BaAg₂SiSe₃S in #8 by PBEsol → cell volume per atom 24.5 Å3/atom
Ca₃CuAl₃Ge₂ in #189 by HSE06 → near-Fermi-level density of states (DOS, window half-width ≈ 0.2 eV) 0.172 states/eV per atom
Zr₂GeC in #160 by HSE06 → computed E_gap 0.00 eV
ordered Ta₀.₇₅Nb₀.₂₅Rh in #139 by HSE06 → near-Fermi-level density of states (DOS, window half-width ≈ 0.2 eV) 0.614 states/eV per atom
CoSi in #62 by HISS → cell volume per atom 10.9 Å3/atom
ordered SrSe₀.₂₅S₀.₇₅ in #65 by PBEsol → cell volume per atom 27.5 Å3/atom
KBaBiWO₆ in #216 by HSE06 → ΔH_f -2.10 eV/atom
CdMg₂SeTe₂ in #21 by HSE06 → lowest zone-centre optic mode frequency (negative when imaginary) 29.51 cm^-1
α-PtO₂ in #186, -1% (0001) biaxial strain by PET-OMat-S+D3(BJ) (machine-learned potential) → isotropic average of the lattice thermal conductivity tensor at 300 K 320.1 W m-1 K-1, lattice contribution to the thermal conductivity normal to the c axis at 300 K 478.8 W m-1 K-1, c-axis lattice thermal conductivity at 300 K 2.867 W m-1 K-1, lattice thermal conductivity (κ_xx + κ_yy + κ_zz)/3 at 300 K with one isotope per element 348.9 W m-1 K-1
Cu₂GaTlS₄ in #121 by r²SCAN+D3(BJ)-ATM → ΔH_f -0.56 eV/atom
HfIn₃ in #69 by r²SCAN+SOC → computed E_gap 0.00 eV
BiAsSe₃ in #160, pressure: 3 GPa by r²SCAN+D3(BJ) → unit-cell edge length a 3.900 angstrom, c lattice constant 27.55 angstrom, calculated density 7.151 g cm⁻³, average nearest-neighbor distance 2.734 angstrom